Simulation summary

Q: What does HISS give for the (100) surface of Rb$_{2}$NiCl$_{5}$ (space group I4mm) (7.0 Å thick film)?
A: The magnetization M is 0.12 μB/atom.

Q: What does r2SCAN+D3(BJ)-ATM give for the (010) surface of La$_{2}$ScTiO$_{6}$ (space group P2$_{1}$/c) (11.3 Å thick film)?
A: The magnetization M is 0.10 μB/atom.

Task: estimate the GGA-PBEsol result for La2FeGe4 (space group Amm2).
Answer: magnetization M 0.25 μB/atom

Q: What does GGA-PBEsol give for the (311) surface of VCo3 (space group Pm-3m) (5.2 Å film) (remark: doubtful)?
A: The magnetization M is 0.59 μB/atom.

Task: estimate the v2-sregTM result for CuAgB$_{2}$F$_{10}$ (space group P4).
Answer: magnetization M 0.07 μB/atom

Q: What does HSE03 give for Li$_{5}$RuO$_{4}$ (space group C2/m)?
A: The magnetization M is 0.30 μB/atom.

Task: estimate the GGA-PBEsol result for the (101) surface of Ruddlesden-Popper Sr$_{3}$Fe$_{2}$O$_{6}$ (7.5 Å thick film) (remark: not the ground state).
Answer: magnetization M 0.78 μB/atom

Task: estimate the HSE result for MnNiSe$_{2}$S$_{2}$ (space group Cm) (remark: doubtful).
Answer: magnetization M 0.44 μB/atom